1. 4H-silicon carbide, As–C defect pair (As$_\text{Si}$–C$_\text{i}$), most stable geometry for each charge state: hybrid DFT (HSE06) (remark: not checked against measurements) defect level E(0/-1) − E$_v$, hydrostatic strain with ΔV/V₀ = -1.5% 2.153 eV, defect level E(0/-1) − E$_v$, hydrostatic strain with ΔV/V₀ = +1.5% 2.129 eV, thermodynamic transition level ε(0/-1) relative to the valence band maximum under -2% biaxial strain in the (001) plane 2.043 eV, thermodynamic transition level ε(0/-1) relative to the valence band maximum under +2% biaxial strain in the (001) plane 2.021 eV, defect level E(0/-1) − E$_v$ in the most stable orientation, uniaxially stressed along [100] to -1% strain 2.051 eV, defect level E(0/-1) − E$_v$ in the most stable orientation, uniaxially stressed along [100] to +1% strain 2.092 eV
2. silicon, Pt–S defect pair (Pt$_\text{Si}$–S$_\text{Si}$), most stable geometry for each charge state: hybrid DFT (HSE06) defect level E(+2/+1) − E$_v$, hydrostatic strain with ΔV/V₀ = -1.5% 0.288 eV, defect level E(+2/+1) − E$_v$, hydrostatic strain with ΔV/V₀ = +1.5% 0.300 eV, defect level (+2/+1) above E$_v$ with -2% biaxial strain in the (001) plane, in the energetically preferred orientation 0.107 eV, defect level (+2/+1) above E$_v$ with +2% biaxial strain in the (001) plane, in the energetically preferred orientation 0.047 eV, defect level E(+2/+1) − E$_v$ in the most stable orientation, uniaxially stressed along [110] to -1% strain 0.187 eV, defect level E(+2/+1) − E$_v$ in the most stable orientation, uniaxially stressed along [110] to +1% strain 0.273 eV
3. hafnia (space group Pca2$_1$), La–Ta defect pair (La$_\text{Hf}$–Ta$_\text{Hf}$), most stable geometry for each charge state: hybrid DFT (HSE06) (remark: the supercell may bias an open shell's anisotropy; its two charges lie on unlike sites or axes; not checked against measurements) defect level E(0/-1) − E$_v$, hydrostatic strain with ΔV/V₀ = -1.5% 4.852 eV, defect level E(0/-1) − E$_v$, hydrostatic strain with ΔV/V₀ = +1.5% 4.773 eV, thermodynamic transition level ε(0/-1) relative to the valence band maximum under -2% biaxial strain in the (001) plane 4.865 eV, thermodynamic transition level ε(0/-1) relative to the valence band maximum under +2% biaxial strain in the (001) plane 4.790 eV, (0/-1) charge transition level above the VBM at -1% strain under uniaxial stress along [100] 4.795 eV, (0/-1) charge transition level above the VBM at +1% strain under uniaxial stress along [100] 4.817 eV
4. wurtzite AlN (space group P63mc), C on N's site next to Zr on Al's site, in its lowest form at each charge: hybrid DFT (HSE06) (remark: not checked against measurements) defect level E(+1/0) − E$_v$, hydrostatic strain with ΔV/V₀ = -1.5% 1.129 eV, defect level E(+1/0) − E$_v$, hydrostatic strain with ΔV/V₀ = +1.5% 1.115 eV, thermodynamic transition level ε(+1/0) relative to the valence band maximum under -2% biaxial strain in the (001) plane 1.278 eV, thermodynamic transition level ε(+1/0) relative to the valence band maximum under +2% biaxial strain in the (001) plane 0.991 eV, defect level E(+1/0) − E$_v$ in the most stable orientation, uniaxially stressed along [100] to -1% strain 1.152 eV, defect level E(+1/0) − E$_v$ in the most stable orientation, uniaxially stressed along [100] to +1% strain 1.095 eV
5. zirconium silicate (space group I4$_1$/amd), F–La defect pair (F$_\text{O}$–La$_\text{Zr}$), most stable geometry for each charge state: hybrid DFT (HSE06) (remark: the supercell may bias an open shell's anisotropy; not checked against measurements) defect level E(+1/0) − E$_v$, hydrostatic strain with ΔV/V₀ = -1.5% 0.240 eV, defect level E(+1/0) − E$_v$, hydrostatic strain with ΔV/V₀ = +1.5% 0.281 eV, thermodynamic transition level ε(+1/0) relative to the valence band maximum under -2% biaxial strain in the (001) plane 0.319 eV, thermodynamic transition level ε(+1/0) relative to the valence band maximum under +2% biaxial strain in the (001) plane 0.202 eV, defect level E(+1/0) − E$_v$ in the most stable orientation, uniaxially stressed along [100] to -1% strain 0.289 eV, defect level E(+1/0) − E$_v$ in the most stable orientation, uniaxially stressed along [100] to +1% strain 0.263 eV
6. beta-silicon nitride (space group P6$_3$/m), Ti–vacancy defect pair (Ti$_\text{Si}$–Vac$_\text{N}$), most stable geometry for each charge state: hybrid DFT (HSE06) (remark: the supercell may bias an open shell's anisotropy; not checked against measurements) defect level E(0/-1) − E$_v$, hydrostatic strain with ΔV/V₀ = -1.5% 2.882 eV, defect level E(0/-1) − E$_v$, hydrostatic strain with ΔV/V₀ = +1.5% 2.790 eV, thermodynamic transition level ε(0/-1) relative to the valence band maximum under -2% biaxial strain in the (001) plane 2.976 eV, thermodynamic transition level ε(0/-1) relative to the valence band maximum under +2% biaxial strain in the (001) plane 2.698 eV, defect level E(0/-1) − E$_v$ in the most stable orientation, uniaxially stressed along [100] to -1% strain 2.836 eV, defect level E(0/-1) − E$_v$ in the most stable orientation, uniaxially stressed along [100] to +1% strain 2.759 eV
7. cadmium telluride, vacancy–vacancy defect pair (Vac$_\text{Te}$–Vac$_\text{Te}$), most stable geometry for each charge state: hybrid DFT (HSE06) (remark: not checked against measurements) defect level E(+2/0) − E$_v$, hydrostatic strain with ΔV/V₀ = -1.5% 1.013 eV, defect level E(+2/0) − E$_v$, hydrostatic strain with ΔV/V₀ = +1.5% 1.229 eV, defect level (+2/0) above E$_v$ with -2% biaxial strain in the (001) plane, in the energetically preferred orientation 0.935 eV, defect level (+2/0) above E$_v$ with +2% biaxial strain in the (001) plane, in the energetically preferred orientation 1.115 eV, defect level E(+2/0) − E$_v$ in the most stable orientation, uniaxially stressed along [110] to -1% strain 1.042 eV, defect level E(+2/0) − E$_v$ in the most stable orientation, uniaxially stressed along [110] to +1% strain 1.126 eV